Simulation summary

According to DFT (PBEsol), the band of the antisymmetric C-H stretch of CH3 bonded to Si (2 modes per cell) at the reacting site after the step SiH3CH3(g) → SiH3* + CH3* (at the two atoms of one dimer (bare Si and bare Si)) on Si(001)-(2×1) surface terminated with hydrogen except at the reaction site (lateral cell size 2.4 nm²) (remark: not checked against measurements; the product may have lower forms; rough, from few k-points) has an infrared band strength per cell, summed over the two in-plane axes of 1.5 km/mol.

At the HSE06-D3(BJ) level, the band of the Si-O stretch of OH bonded to Si (mixed with the motion of the slab's own bonds; the higher in wavenumber of 2 such; one mode per cell) at the reacting site before the step O-HfCl3* + H2O2 → O-HfCl2(OOH)* + HCl (earlier: HfCl4 binds at O-H and loses Cl as HCl) on SiO₂(101) (α-cristobalite, 4.9 single silanols/nm²) (lateral cell size 1.6 nm²) (remark: not checked against measurements) shows an IR intensity per cell from the dynamic dipole normal to the surface of 8.7 km/mol.

According to DFT (PBEsol), the band of the free N-H stretch of hydrogen-bonded NH2 bonded to Hf and Si (the lower in wavenumber of 2 such; one mode per cell) at the reacting site before the step N-H* + N-Hf(NH2)3* → (N)2Hf(NH2)2* + NH3 (earlier: HfCl4 binds at N-H and loses Cl as HCl, then NH3 replaces the grafted group's Cl with NH2, releasing HCl (three times)) on (0001) surface of β-Si₃N₄ bearing 6.0 NH₂ and 6.0 NH per square nanometer (lateral cell size 1.5 nm²) (remark: not checked against measurements) has an IR intensity per cell from the dynamic dipole normal to the surface of 3.4 km/mol.

At the r²SCAN+rVV10 level, the band of the umbrella of CH3 bonded to N (2 modes per cell) at the reacting site before the step NMe2* + H* → HNMe2 (earlier: HNMe2 dissociates at a bond to H) on pristine Mo(110) (lateral cell size 1.1 nm²) (remark: not checked against measurements) shows an IR intensity per cell from the dynamic dipole normal to the surface of 0.9 km/mol.